{"compound": "Ga8P3As3Sb2", "space_group": "Pm", "method": "PET-MAD-S 1.6 (machine-learned potential)", "G_H [GPa]": 41.20, "VRH Young's modulus [GPa]": 101.7, "ν_H": 0.234, "hardness (Vickers, empirical estimate) [GPa]": 6.221, "isotropic aggregate V_P [km s⁻¹]": 4.874, "transverse wave speed c_T in a polycrystalline solid [km s⁻¹]": 2.870}
{"compound": "Y-Sc-Au-Ga compound YScAuGa", "space_group": "No. 215", "method": "PET-OMAD-S (machine-learned potential)", "G_H [GPa]": 27.65, "VRH Young's modulus [GPa]": 74.70, "maximum zone-centre phonon frequency ω_max of the modelled cell [1/cm]": 212.3, "energy per atom referenced to the F4̄3m atomic arrangement [meV atom⁻¹]": -2.548, "ν_H": 0.351, "isotropic aggregate V_P [km s⁻¹]": 3.844}